Formula	Symmetry	System	Functional	Median free path ℓ of the phonons that carry heat [nm]	Median vg (heat carriers) [km s⁻¹]	Median relaxation time of heat-carrying phonons [ps]
monoclinic UCs2O2Se2	C2/m, No. 12	temperature: 600 K	r2SCAN+rVV10	6.6	1.4	4.4
monoclinic VP2O7	C2/c, No. 15	temperature: 300 K	r2SCAN+U	40	3.2	11
orthorhombic lithium hypomanganate	Pmn21, No. 31	temperature: 300 K	r2SCAN+U	45	3.3	13
tetragonal MnSrGe	P4/nmm, No. 129	temperature: 300 K	r2SCAN+rVV10	24	2.2	11